According to HSE06, RuPt6Ag3 [P3m1] (remark: doubtful: it includes the strain energy of another functional's geometry) has a formation enthalpy of 0.03 eV atom⁻¹. At the r2SCAN level, ZnPbS$_{2}$ [P3m1] shows a formation enthalpy of -0.66 eV atom⁻¹. At the r²SCAN+rVV10 level, C$_{10}$H$_{8}$BrSb$_{3}$O$_{2}$ [P2$_{1}$/m] (remark: doubtful: it includes the strain energy of another functional's geometry) shows a formation enthalpy of 0.19 eV atom⁻¹. At the PET-OMAD-S (machine-learned potential) level, AlRu$_{2}$Nb [Fm-3m] shows a formation enthalpy of -0.64 eV atom⁻¹. At the rVV10 level, C$_{8}$H$_{10}$N$_{2}$Se$_{6}$ [P1] shows a formation enthalpy of 0.15 eV atom⁻¹. At the r2SCAN level, InAu$_{6}$Sr$_{2}$ [Fm-3m] shows a formation enthalpy of -0.58 eV atom⁻¹. At the LDA level, Hf$_{3}$Pb$_{2}$SrO$_{9}$ [Cmmm] (remark: doubtful: it includes the strain energy of another functional's geometry) shows a formation enthalpy of -3.20 eV atom⁻¹. At the HSE06 level, Al$_{5}$RhNi$_{2}$ [Imm2] shows a formation enthalpy of -0.60 eV atom⁻¹. According to r²SCAN+D3(BJ)-ATM, Ga$_{2}$AlCu$_{3}$Te$_{6}$ [Cm] (ordering with Cm symmetry, 40% of pairs unlike) (remark: doubtful: it includes the strain energy of another functional's geometry) has a formation enthalpy of -0.28 eV atom⁻¹. According to HSE06, CoRu$_{2}$Nb [Pmm2] has a formation enthalpy of -0.01 eV atom⁻¹. According to r2SCAN, Hg$_{2}$Pb$_{2}$S$_{3}$Se [R3m] (remark: doubtful: it includes the strain energy of another functional's geometry) has a formation enthalpy of -0.34 eV atom⁻¹. At the PET-MAD-S 1.6+D3(BJ) (machine-learned potential) level, triclinic BaCaHgP₂ [P1] (P1 ordered phase, 50% dissimilar pairs) shows a formation enthalpy of -0.96 eV atom⁻¹.